manganese orthotellurate (Mn3TeO6) (R3, No. 146) by MACE-MPA-0 (machine-learned potential) => softest optical mode frequency at q = 0 (negative if unstable) 123.0 cm-1
GeScInSe4 (I-4m2, No. 119) by PBEsol => formation energy per atom -0.74 eV per atom